First-principles data

Ba2SrO3 in Immm (+1.5% uniaxial strain along [010]) was studied in r2SCAN, where its longest Ba bond length in the first coordination shell equals 2.810 angstrom and its average transverse strain equals -0.366 %. Within sX-LDA, NiRhF6 in R-3, rhombohedral (-2.4% equibiaxial strain in (0001)) is found to have a net magnetization of 0.38 Bohr magnetons per atom. Within MACE-MPA-0 (machine-learned potential), RbK2P in Fm-3m, cubic is found to have a min. optical phonon freq. at Γ (imag. as negative) of 75.95 1/cm. BeZn3S4 in P-43m, cubic was studied in HSE06, where its calculated minimum direct band gap equals 4.021 eV. GaAl4P4As in R3m (on the lattice of GaAl4P4Sb) was studied in r2SCAN, where its average nearest-neighbor distance equals 2.420 angstrom and its mean distance d_avg of the 4 nearest atoms from the As site equals 2.469 angstrom. ZrIrCoAl in F-43m, cubic was studied in HSE06, where its electronic DOS in a window of about ±0.2 eV centered on the Fermi energy equals 0.207 states/eV per atom, its degree of spin polarisation around E_F equals 100 % and its maximum spin magnetic moment on a single atom equals 1.614 μ_B. Within LAK, Ba4AsBr2Cl3 in Imm2, orthorhombic (remark: doubtful: it includes the strain energy of another functional's geometry) is found to have a formation energy referenced to the Immm phases of Ba4AsBr5 and Ba4AsCl5 of 10.18 meV per atom. Hg2MoWO8 in C2, monoclinic was studied in CHGNet 0.3.0 (machine-learned potential), where its shear modulus (VRH average) equals 20.68 GPa, its Hill Young's modulus E_H equals 54.57 GPa, its maximum zone-centre vibrational frequency of the computational cell equals 823.7 1/cm, its formation energy referenced to the C2/c phases of HgWO4 and HgMoO4 equals -2.324 meV per atom, its Poisson's ratio (Voigt–Reuss–Hill average) equals 0.319 and its speed of sound (longitudinal, polycrystalline) equals 3.192 km s⁻¹.